Relaxed structures from a DFT study of these cases:
- an O vacancy with added N near the interface of SiO2 on GaN(1-100)
- an O vacancy near the interface of SiO2 on GaN(1-100)

They can include metastable forms and reference structures, such as a clean host or a free molecule. Learned potentials proposed many of the starting structures, and made any amorphous part.

A periodic cell (Ga80H4N81O69Si35, charge +3), relaxed in r2SCAN:
269
Lattice="12.7344 0 0 0 10.3688 0 -0.7418 0.9081 25.2844" pbc="T T T"
N 10.903 4.693 0.416
Ga 10.917 2.72 0.589
N 4.588 4.828 0.635
Ga 10.951 7.926 0.63
Ga 1.403 8.039 0.583
N 10.861 9.881 0.639
N 1.469 10.029 0.591
Ga 1.417 2.791 0.686
N 7.722 4.616 0.711
N 1.409 4.743 0.672
Ga 7.747 8.009 0.721
Ga 4.602 2.87 0.801
Ga 4.552 8.048 0.785
N 4.626 10.002 0.825
Ga 7.742 2.697 0.946
N 7.704 9.969 0.908
Ga 12.531 0.234 1.487
Ga 9.355 5.356 1.548
Ga 12.495 5.42 1.465
N 12.522 2.184 1.577
Ga 2.978 5.476 1.595
N 9.36 7.305 1.622
N 12.563 7.373 1.579
Ga 9.36 0.207 1.716
Ga 2.991 0.276 1.686
N 2.993 2.227 1.692
N 9.415 2.152 1.729
Ga 6.177 5.418 1.662
N 2.927 7.417 1.667
N 6.163 7.363 1.685
Ga 6.151 0.261 1.834
N 6.122 2.2 1.84
Ga 12.526 2.826 3.412
N 2.988 4.813 3.446
N 9.364 4.777 3.432
N 12.523 4.789 3.357
Ga 12.548 8.01 3.411
N 12.542 9.974 3.378
Ga 9.388 2.824 3.52
Ga 2.982 2.857 3.503
N 6.166 4.803 3.51
Ga 2.954 8.028 3.491
Ga 6.168 8.004 3.52
Ga 9.369 7.975 3.459
N 9.366 9.931 3.527
N 2.979 9.984 3.505
Ga 6.163 2.853 3.609
N 6.162 9.951 3.618
Ga 1.369 5.435 4.339
Ga 10.966 5.425 4.344
Ga 7.787 0.236 4.445
Ga 10.978 0.231 4.372
Ga 1.367 0.257 4.364
N 1.372 2.213 4.395
N 10.977 2.187 4.423
Ga 4.561 5.448 4.405
Ga 7.784 5.427 4.393
N 1.37 7.386 4.419
N 4.552 7.394 4.432
N 7.778 7.372 4.421
N 10.974 7.375 4.391
Ga 4.552 0.255 4.453
N 4.551 2.209 4.475
N 7.79 2.195 4.462
Ga 10.959 2.847 6.236
Ga 1.382 2.853 6.219
N 1.389 4.808 6.217
N 10.962 4.802 6.219
Ga 1.387 8.033 6.24
Ga 7.78 8.025 6.245
Ga 10.971 8.024 6.221
N 1.387 9.99 6.229
N 10.965 9.978 6.232
Ga 7.786 2.849 6.273
Ga 4.573 2.859 6.277
N 4.578 4.812 6.264
N 7.777 4.803 6.257
Ga 4.567 8.034 6.259
N 4.567 9.984 6.29
N 7.781 9.977 6.283
Ga -0.195 0.261 7.141
Ga 6.18 0.264 7.146
Ga 9.38 5.444 7.15
Ga 2.975 5.454 7.146
Ga 2.968 0.264 7.15
Ga 9.381 0.26 7.155
N -0.195 2.214 7.177
N 2.972 2.216 7.175
N 6.181 2.22 7.195
N 9.375 2.215 7.205
Ga -0.192 5.447 7.151
Ga 6.181 5.447 7.163
N -0.183 7.398 7.21
N 2.971 7.407 7.215
N 6.17 7.397 7.176
N 9.383 7.396 7.167
Ga -0.209 2.875 8.982
Ga 2.988 2.871 8.975
Ga 6.199 2.881 9.005
Ga 9.363 2.869 9.026
N -0.184 4.829 9.033
N 2.99 4.824 9.017
N 6.185 4.831 9.047
N 9.382 4.818 9.013
Ga -0.176 8.04 9.036
Ga 6.184 8.04 8.989
Ga 2.981 8.052 9.042
Ga 9.389 8.053 8.979
N -0.198 9.992 9.001
N 2.985 10.006 9.024
N 6.187 9.993 8.992
N 9.371 10.008 9.012
Ga 4.616 10.649 9.849
N 1.394 2.221 9.891
N 4.594 2.235 9.922
Ga 1.411 5.482 9.927
Ga 4.577 5.464 9.924
Ga 7.808 5.454 9.937
N 7.79 7.407 9.891
Ga 1.37 10.636 9.874
Ga 7.767 10.669 9.89
Ga 10.956 10.654 9.913
N 10.957 2.241 9.966
N 7.76 2.254 9.995
Ga 10.951 5.455 9.955
N 4.581 7.414 9.98
N 10.968 7.409 9.967
N 1.418 7.428 10.076
Ga 1.385 2.923 11.652
Ga 4.598 2.898 11.713
Ga 7.815 8.096 11.663
N 4.63 9.992 11.733
N 7.737 10.047 11.714
Ga 7.75 2.9 11.838
Ga 10.951 2.903 11.781
N 4.564 4.85 11.823
N 7.837 4.836 11.806
N 10.938 4.847 11.831
N 1.428 4.875 11.797
Ga 4.66 8.052 11.784
Ga 10.954 8.063 11.768
N 1.371 9.963 11.779
N 10.969 10.013 11.752
Ga 1.379 8.036 11.941
Ga 3.003 10.654 12.299
N 2.961 2.175 12.518
N -0.131 2.233 12.643
N 6.281 7.406 12.649
Ga 9.35 10.649 12.62
N 9.362 2.21 12.68
Ga -0.209 5.446 12.745
Ga 6.238 5.458 12.668
N 9.345 7.477 12.694
Ga -0.219 10.634 12.724
Ga 6.202 10.643 12.741
N 6.098 2.248 12.845
Ga 2.987 5.457 12.767
Ga 9.379 5.488 12.858
N -0.223 7.395 12.899
N 3.119 7.478 13.021
H 9.401 2.489 13.664
O 6.032 9.599 14.242
O 9.152 9.843 14.218
Si 2.994 2.162 14.259
Si 0.071 2.875 14.258
O 0.016 4.482 14.286
O 6.323 4.591 14.273
Si 6.399 8.04 14.291
Si 9.244 8.249 14.294
O -0.14 9.695 14.291
Si 5.775 3.103 14.392
Si 12.191 8.158 14.497
H 3.437 0.778 14.607
O 4.129 3.246 14.617
O 9.614 5.1 14.63
Si 3.653 7.653 14.668
O 1.527 2.398 14.825
N 2.565 5.15 14.802
O 7.843 7.673 14.931
O 11.638 2.094 15.031
O 5.165 7.19 14.977
O 10.656 7.862 14.97
O 2.832 6.208 15.517
O 3.416 8.965 15.553
O 6.173 2.204 15.652
O 0.254 7.428 15.701
O 8.241 3.54 16.17
Si 9.451 4.605 16.161
Si 11.388 2.329 16.62
O 10.756 3.803 16.718
Si 7.198 2.551 16.864
O 10.503 1.105 17.152
Si 3.705 9.126 17.203
O 7.881 1.155 17.253
O 0.1 2.33 17.325
O 9.17 5.678 17.337
Si -0.07 7.452 17.314
Si 2.644 6.24 17.542
O 3.531 7.541 17.623
O 2.531 10.153 17.587
O 1.102 6.401 17.807
O 0.157 8.979 17.768
O 11.28 6.968 17.905
O 5.089 9.551 17.908
Si 9.219 0.982 18.13
O 3.294 4.912 18.067
O 6.497 3.196 18.165
Si 9.925 6.378 18.593
Si 1.29 9.778 18.588
O 9.168 9.916 18.793
Si 0.416 2.261 18.912
O 8.865 7.444 19.147
O 9.336 2.187 19.215
O 1.695 3.162 19.183
O 0.729 0.721 19.301
Si 3.066 3.917 19.392
Si 5.864 2.604 19.543
O 4.279 2.892 19.451
Si 5.578 9.857 19.484
O 6.061 1.016 19.59
O 1.929 8.709 19.591
O 11.889 2.827 19.713
Si 8.528 8.856 19.823
O 10.381 5.526 19.908
O 6.895 8.993 19.898
Si 10.494 2.327 20.364
O 4.268 9.657 20.435
O 2.966 4.792 20.725
Si 2.957 8.762 20.844
O 10.76 0.849 20.908
O 6.519 3.251 20.869
O 3.533 7.29 21.011
O 8.14 5.311 21.174
O 5.439 5.593 21.182
O 9.342 9.033 21.23
Si 9.735 5.027 21.327
O 10.014 3.43 21.43
Si 3.881 5.835 21.548
Si 6.716 4.685 21.601
O 12.024 8.99 21.744
Si 10.643 9.866 21.784
O 2.014 9.202 22.052
O 10.338 5.704 22.703
Si 0.548 9.316 22.76
O 3.485 5.728 23.119
O 0.298 10.901 23.093
O 6.715 4.657 23.217
O 10.514 10.401 23.296
O 2.631 0.874 23.836
O 8.211 11.028 23.824
O 8.28 6.612 23.946
O 5.43 11.056 23.886
Si 9.888 6.443 24.093
O 5.632 6.813 24.107
O 0.563 8.45 24.119
Si 1.098 1.29 24.25
Si 9.748 1.026 24.278
Si 6.911 5.861 24.268
O 10.096 2.591 24.357
O 0.807 2.856 24.365
Si 4.042 6.598 24.364
O 10.468 7.901 24.352
Si 6.861 1.156 24.546
Si 4.031 1.29 24.496
O 4.082 2.886 24.542
O 3.469 8.078 24.502
H 7.057 8.707 24.485
O 6.958 2.727 24.676
H 0.701 5.984 24.988

A periodic cell (Ga80H4N81O69Si35, charge +3), relaxed in r2SCAN:
269
Lattice="12.7344 0 0 0 10.3688 0 -0.7418 0.9081 25.2844" pbc="T T T"
N 10.897 4.699 0.415
Ga 10.91 2.726 0.588
N 4.581 4.839 0.615
Ga 10.946 7.936 0.645
Ga 1.397 8.039 0.588
N 1.464 10.026 0.598
Ga 1.407 2.791 0.676
N 7.717 4.605 0.692
N 1.399 4.743 0.664
Ga 7.737 8.018 0.745
N 10.856 9.884 0.652
Ga 4.593 2.88 0.79
Ga 4.543 8.061 0.799
N 4.623 10.009 0.833
Ga 7.734 2.696 0.94
N 7.699 9.974 0.912
Ga 12.527 0.234 1.49
Ga 9.344 5.347 1.533
Ga 12.486 5.418 1.461
N 12.514 2.184 1.576
Ga 6.172 5.413 1.642
Ga 2.972 5.475 1.58
N 9.353 7.301 1.627
N 12.557 7.371 1.587
Ga 9.358 0.209 1.723
Ga 2.983 0.28 1.687
N 9.408 2.15 1.731
N 2.985 2.23 1.682
N 2.921 7.417 1.672
N 6.161 7.363 1.688
Ga 6.143 0.267 1.839
N 6.115 2.203 1.834
Ga 12.512 2.822 3.409
N 2.972 4.81 3.433
N 9.349 4.772 3.419
N 12.504 4.785 3.351
Ga 12.535 8.007 3.416
N 12.528 9.971 3.381
Ga 9.372 2.821 3.521
Ga 2.967 2.855 3.495
N 6.155 4.801 3.495
Ga 2.938 8.025 3.494
Ga 6.154 8.002 3.529
Ga 9.352 7.973 3.469
N 9.352 9.926 3.535
N 2.965 9.982 3.505
Ga 6.149 2.852 3.605
N 6.15 9.947 3.62
Ga 1.351 5.429 4.327
Ga 10.946 5.416 4.341
Ga 10.968 0.224 4.382
Ga 1.352 0.251 4.368
N 1.357 2.206 4.386
N 10.964 2.18 4.423
Ga 4.546 5.442 4.39
Ga 7.772 5.42 4.384
N 1.354 7.38 4.418
N 4.537 7.388 4.428
N 7.764 7.365 4.423
N 10.959 7.367 4.392
Ga 4.537 0.25 4.456
Ga 7.771 0.23 4.456
N 4.537 2.203 4.465
N 7.776 2.187 4.459
Ga 1.361 2.843 6.212
Ga 10.938 2.834 6.24
N 1.358 4.797 6.195
N 4.56 4.802 6.244
N 7.767 4.788 6.239
N 10.931 4.788 6.209
Ga 1.366 8.023 6.242
Ga 10.95 8.011 6.23
N 1.366 9.979 6.227
N 10.95 9.966 6.24
Ga 4.551 2.85 6.269
Ga 7.769 2.836 6.274
Ga 4.546 8.023 6.261
Ga 7.761 8.013 6.255
N 4.544 9.973 6.287
N 7.759 9.965 6.292
Ga 2.947 5.441 7.117
Ga 6.171 5.434 7.138
Ga 12.511 5.432 7.138
N -0.211 2.195 7.177
N 2.947 2.204 7.162
N 6.158 2.199 7.179
N 9.357 2.197 7.207
Ga 9.356 5.424 7.163
N -0.203 7.385 7.211
N 2.949 7.393 7.206
N 6.149 7.385 7.173
N 9.364 7.376 7.17
Ga -0.206 10.609 7.162
Ga 2.945 10.62 7.157
Ga 6.149 10.612 7.162
Ga 9.364 10.609 7.166
Ga -0.237 2.845 8.982
Ga 9.343 2.844 9.035
Ga 2.956 2.858 8.962
Ga 6.177 2.85 8.986
N -0.229 4.797 8.999
N 2.948 4.81 8.97
N 6.178 4.798 8.993
N 9.35 4.791 9.03
Ga -0.201 8.028 9.047
Ga 2.954 8.042 9.04
Ga 6.158 8.029 8.996
Ga 9.367 8.018 8.994
N -0.2 9.979 9.023
N 2.954 9.988 9.015
N 6.142 9.98 9.009
N 9.353 9.977 9.013
Ga 4.564 5.472 9.822
N 1.383 2.186 9.908
N 4.55 2.19 9.897
Ga 1.359 5.486 9.869
N 7.76 7.366 9.885
Ga 1.382 10.59 9.943
Ga 4.55 10.6 9.904
Ga 7.742 10.634 9.887
Ga 10.941 10.618 9.927
N 7.734 2.222 9.983
N 10.938 2.209 9.976
Ga 7.763 5.414 9.956
Ga 10.929 5.419 9.972
N 4.552 7.414 9.967
N 10.95 7.373 9.972
N 1.394 7.423 10.071
Ga 4.653 2.944 11.618
Ga 1.269 2.97 11.61
N 4.583 4.868 11.635
N 1.33 4.899 11.7
Ga 7.782 8.04 11.665
N 7.719 9.99 11.694
Ga 7.727 2.844 11.834
Ga 10.924 2.854 11.807
N 10.909 4.796 11.849
Ga 4.612 7.963 11.823
Ga 10.938 8.009 11.789
N 1.395 9.921 11.821
N 4.543 9.945 11.772
N 10.953 9.963 11.754
N 7.77 4.782 11.854
Ga 1.356 7.946 11.981
Ga 2.985 5.405 12.597
N 6.256 7.351 12.65
Ga 9.325 10.592 12.619
N -0.133 2.148 12.66
N 9.332 2.153 12.678
N 2.956 2.685 12.704
Ga 6.14 5.4 12.689
N 9.316 7.435 12.683
Ga 2.982 10.309 12.724
Ga -0.229 10.546 12.739
Ga 6.17 10.552 12.705
N 6.043 2.149 12.753
Ga -0.233 5.386 12.795
Ga 9.341 5.456 12.854
N -0.259 7.333 12.928
N 3.102 7.331 13.095
N 2.921 3.773 13.634
H 9.358 2.422 13.666
O 5.66 4.409 14.173
O 6.056 9.563 14.23
O 9.135 9.8 14.215
H 2.952 10.815 14.216
Si 0.028 2.736 14.307
O 0.072 4.333 14.273
Si 6.371 7.993 14.303
Si 9.216 8.206 14.293
O -0.16 9.624 14.309
Si 2.889 2.227 14.44
Si 5.732 2.823 14.37
Si 12.164 8.089 14.55
O 9.515 5.038 14.614
Si 3.622 7.416 14.878
O 7.827 7.62 14.922
O 11.53 2.016 15.04
O 1.401 2.054 14.957
O 4.356 2.139 15.038
O 5.214 7.096 14.987
O 10.614 7.803 14.963
O 6.813 2.273 15.372
O 3.556 8.898 15.573
O 2.875 6.273 15.744
O 0.175 7.332 15.748
Si 9.37 4.771 16.206
O 7.889 4.242 16.546
Si 11.31 2.318 16.629
O 10.36 3.589 16.681
Si 7.286 2.79 16.846
O 8.219 1.545 17.182
O 0.018 2.697 17.231
O 9.647 5.966 17.236
Si 3.865 9.144 17.212
O 10.731 1.039 17.405
Si 2.798 6.325 17.412
Si 0.118 7.553 17.381
O 0.418 9.136 17.518
O 2.777 10.29 17.566
O 3.631 7.654 17.811
O 1.269 6.524 17.88
O 5.261 9.597 17.914
O 6.223 3.02 18.017
O 3.448 5.031 18.105
Si 9.327 1.087 18.226
O 11.529 7.284 18.235
Si 1.437 9.973 18.44
Si 10.146 6.556 18.658
Si 0.428 2.489 18.79
O 8.998 10.018 18.786
O 0.813 0.945 19.031
O 1.647 3.45 19.071
O 8.963 7.514 19.178
Si 3.105 4.002 19.333
O 9.398 2.232 19.366
O 4.14 2.777 19.412
Si 5.734 2.561 19.491
Si 5.625 9.846 19.519
O 1.864 8.966 19.602
O 6.085 1.012 19.712
O 11.942 2.923 19.724
Si 8.534 8.905 19.846
O 10.45 5.576 19.931
O 6.91 8.962 19.997
Si 10.608 2.381 20.439
O 4.297 9.613 20.439
O 6.405 3.392 20.717
O 3.113 4.709 20.772
Si 2.93 8.789 20.79
O 3.377 7.262 20.877
O 10.922 0.896 20.955
O 8.182 5.298 21.163
O 5.497 5.798 21.194
O 9.389 9.127 21.224
Si 9.784 5.06 21.327
O 10.13 3.485 21.508
Si 6.702 4.762 21.526
Si 3.901 5.897 21.494
O 12.047 8.963 21.775
Si 10.709 9.9 21.79
O 2.056 9.159 22.089
O 10.36 5.763 22.707
Si 0.587 9.28 22.765
O 3.511 5.81 23.079
O 0.316 10.864 23.106
O 6.689 4.673 23.162
O 10.537 10.413 23.313
O 2.634 0.878 23.847
O 8.214 11.013 23.836
O 8.276 6.616 23.948
O 5.434 11.052 23.896
Si 9.886 6.463 24.092
O 5.652 6.848 24.135
O 0.581 8.419 24.137
Si 1.097 1.282 24.249
Si 6.906 5.852 24.237
Si 9.751 1.024 24.283
Si 4.052 6.633 24.346
O 10.084 2.591 24.368
O 0.791 2.845 24.364
O 10.456 7.922 24.372
Si 6.864 1.159 24.542
Si 4.035 1.292 24.497
O 4.096 2.887 24.543
O 3.486 8.113 24.512
H 7.101 8.705 24.5
O 6.973 2.732 24.664
H 0.687 5.987 24.98

A periodic cell (Ga80H4N81O69Si35, charge +3), relaxed in r2SCAN:
269
Lattice="12.7344 0 0 0 10.3688 0 -0.7418 0.9081 25.2844" pbc="T T T"
N 10.908 4.701 0.415
Ga 10.919 2.73 0.586
N 4.595 4.843 0.636
Ga 10.958 7.94 0.637
Ga 1.406 8.051 0.586
N 1.474 10.04 0.598
Ga 1.416 2.802 0.685
N 7.729 4.615 0.708
N 1.412 4.753 0.669
N 10.865 9.889 0.653
Ga 4.602 2.887 0.797
Ga 7.744 8.024 0.754
Ga 4.547 8.065 0.797
N 4.633 10.013 0.832
Ga 7.742 2.703 0.937
N 7.708 9.974 0.913
Ga 12.536 0.241 1.49
Ga 9.358 5.352 1.539
Ga 12.496 5.425 1.461
N 12.522 2.191 1.576
Ga 2.982 5.483 1.59
N 9.365 7.305 1.625
N 12.567 7.378 1.585
Ga 9.367 0.215 1.72
Ga 2.994 0.286 1.687
N 2.996 2.236 1.686
N 9.415 2.155 1.728
Ga 6.183 5.42 1.658
N 2.928 7.425 1.675
N 6.169 7.369 1.691
Ga 6.153 0.272 1.837
N 6.128 2.207 1.836
N 12.511 4.792 3.35
Ga 12.515 2.83 3.409
N 2.979 4.817 3.439
N 9.351 4.78 3.425
Ga 12.54 8.014 3.415
N 12.534 9.977 3.377
Ga 9.372 2.828 3.52
Ga 2.972 2.861 3.5
N 6.16 4.805 3.505
Ga 2.941 8.032 3.498
Ga 6.155 8.009 3.534
Ga 9.354 7.98 3.471
N 9.354 9.932 3.53
N 2.971 9.988 3.503
Ga 6.153 2.858 3.61
N 6.154 9.953 3.617
Ga 1.358 5.434 4.335
Ga 10.951 5.422 4.339
Ga 10.971 0.231 4.375
Ga 1.357 0.258 4.367
N 1.362 2.213 4.382
N 10.965 2.186 4.412
Ga 4.552 5.447 4.402
Ga 7.773 5.425 4.4
N 1.359 7.385 4.415
N 4.542 7.393 4.429
N 7.767 7.37 4.423
N 10.963 7.373 4.384
Ga 7.775 0.237 4.454
Ga 4.542 0.256 4.455
N 4.544 2.208 4.463
N 7.78 2.194 4.458
Ga 1.361 2.846 6.214
Ga 10.932 2.839 6.233
N 1.365 4.802 6.198
N 4.564 4.804 6.248
N 10.928 4.794 6.2
Ga 1.368 8.028 6.245
Ga 10.948 8.019 6.227
N 1.366 9.982 6.216
N 10.944 9.972 6.225
Ga 7.76 2.843 6.282
Ga 4.554 2.852 6.275
N 7.754 4.795 6.255
Ga 4.545 8.028 6.268
Ga 7.752 8.018 6.263
N 4.547 9.976 6.278
N 7.754 9.968 6.281
N 2.95 2.204 7.149
Ga 2.958 5.442 7.132
Ga 12.51 5.438 7.128
Ga -0.209 10.615 7.148
N 6.157 2.208 7.185
N 9.353 2.203 7.195
N 12.513 2.2 7.152
Ga 6.155 5.436 7.177
Ga 9.354 5.431 7.161
N -0.206 7.388 7.199
N 2.95 7.393 7.203
N 6.144 7.386 7.179
N 9.362 7.382 7.16
Ga 2.947 10.62 7.154
Ga 6.149 10.619 7.165
Ga 9.359 10.616 7.157
Ga -0.24 2.848 8.966
Ga 2.963 2.846 8.961
Ga 9.326 2.845 9.032
Ga 6.158 2.854 9.013
N -0.237 4.804 8.98
N 2.965 4.802 8.976
N 6.15 4.807 9.042
N 9.346 4.795 9.019
Ga -0.198 8.031 9.044
Ga 2.959 8.036 9.05
Ga 6.136 8.024 9.015
Ga 9.356 8.029 8.987
N -0.216 9.977 8.991
N 2.959 9.98 8.991
N 6.14 9.975 8.991
N 9.34 9.985 8.994
N 1.359 2.179 9.839
Ga 1.368 5.481 9.836
N 4.554 2.204 9.9
Ga 4.537 5.444 9.933
Ga 10.923 5.424 9.949
N 7.758 7.376 9.876
Ga 1.377 10.586 9.912
Ga 4.551 10.609 9.905
Ga 7.727 10.639 9.886
Ga 10.931 10.626 9.897
N 7.729 2.227 9.981
N 10.927 2.218 9.954
Ga 7.764 5.426 9.958
N 4.54 7.39 9.996
N 10.943 7.374 9.956
N 1.39 7.417 10.063
Ga 1.362 2.874 11.586
N 1.338 4.842 11.631
Ga 4.544 2.849 11.703
Ga 7.763 8.057 11.659
N 4.541 9.967 11.723
N 7.706 10.004 11.69
N 10.925 9.974 11.716
Ga 7.696 2.856 11.843
Ga 10.907 2.85 11.786
N 4.503 4.808 11.804
N 7.788 4.799 11.824
Ga 4.576 8.029 11.848
Ga 10.921 8.028 11.766
N 1.392 9.947 11.757
N 10.918 4.798 11.861
Ga 1.411 8.029 11.984
N 2.915 2.222 12.527
N -0.17 2.16 12.612
Ga -0.193 5.453 12.615
N 6.241 7.359 12.625
Ga -0.218 10.525 12.649
Ga 9.306 10.604 12.606
N 9.322 2.168 12.67
Ga 2.878 5.429 12.685
Ga 6.156 5.414 12.695
N 9.311 7.444 12.671
Ga 2.976 10.585 12.697
Ga 6.128 10.568 12.699
N 6.06 2.174 12.791
Ga 9.332 5.469 12.865
N -0.247 7.36 12.898
N 3.07 7.362 13.1
H 9.359 2.439 13.657
Si 0.121 2.601 14.241
Si 2.758 2.726 14.177
O 0.625 4.289 14.18
N 2.081 4.357 14.159
O 6.061 9.558 14.215
O 9.143 9.807 14.205
H 3.04 10.329 14.196
O 6.183 4.466 14.251
Si 6.355 7.989 14.281
Si 9.205 8.212 14.283
O -0.252 9.671 14.262
Si 5.771 2.931 14.385
Si 12.141 8.123 14.517
O 9.649 5.097 14.627
O 1.484 1.941 14.808
O 4.188 2.806 14.822
O 5.184 7.088 14.943
Si 3.6 7.466 14.884
O 7.816 7.617 14.901
O 11.536 2.312 15.045
O 10.605 7.802 14.958
O 6.436 2.086 15.553
O 0.197 7.404 15.711
O 3.58 8.891 15.666
O 2.851 6.348 15.785
Si 9.469 4.712 16.192
O 8.32 3.595 16.262
Si 11.415 2.523 16.675
O 10.814 3.999 16.785
Si 7.284 2.534 16.854
O 10.59 1.273 17.232
O 7.978 1.162 17.302
O 0.174 2.53 17.261
O 9.195 5.836 17.316
Si 0.013 7.497 17.348
Si 3.803 9.126 17.287
Si 2.728 6.345 17.438
O 2.654 10.214 17.637
O 0.245 9.061 17.686
O 1.179 6.503 17.869
O 3.576 7.639 17.913
O 5.201 9.62 17.948
O 11.341 7.075 17.973
O 6.485 3.159 18.102
O 3.327 5.012 18.095
Si 9.302 1.028 18.187
Si 1.347 9.871 18.54
Si 9.98 6.463 18.602
O 9.31 9.941 18.813
Si 0.457 2.382 18.86
O 0.736 0.833 19.185
O 1.684 3.3 19.229
O 8.912 7.488 19.215
O 9.339 2.194 19.318
O 4.248 2.875 19.338
Si 3.105 3.995 19.346
Si 5.828 2.635 19.495
Si 5.632 9.9 19.521
O 11.883 2.89 19.637
O 6.078 1.067 19.691
O 1.854 8.871 19.674
Si 8.598 8.92 19.846
O 10.404 5.546 19.893
O 6.979 9.08 19.945
Si 10.555 2.371 20.39
O 4.321 9.629 20.466
O 6.441 3.384 20.798
O 3.123 4.727 20.775
Si 2.961 8.798 20.837
O 10.882 0.915 20.968
O 3.42 7.285 20.992
O 8.18 5.333 21.196
O 5.51 5.792 21.223
Si 9.775 5.06 21.315
O 9.401 9.108 21.261
O 10.097 3.477 21.466
Si 3.918 5.885 21.532
Si 6.717 4.772 21.571
O 12.073 8.997 21.765
Si 10.716 9.909 21.796
O 2.088 9.222 22.122
O 10.367 5.75 22.7
Si 0.604 9.318 22.763
O 3.538 5.761 23.119
O 0.32 10.899 23.109
O 6.704 4.686 23.204
O 10.556 10.407 23.327
O 8.227 11.01 23.836
O 2.643 0.904 23.852
O 5.445 11.055 23.896
O 8.291 6.638 23.962
Si 9.902 6.462 24.085
O 0.587 8.446 24.132
O 5.662 6.868 24.156
Si 9.764 1.026 24.282
Si 1.107 1.306 24.252
Si 6.921 5.876 24.26
O 10.095 2.593 24.366
O 0.803 2.869 24.369
Si 4.064 6.625 24.363
O 10.484 7.915 24.371
Si 6.877 1.159 24.54
Si 4.049 1.302 24.498
O 3.482 8.101 24.517
H 7.123 8.706 24.509
O 4.123 2.896 24.552
O 6.992 2.73 24.667
H 0.704 5.99 24.983
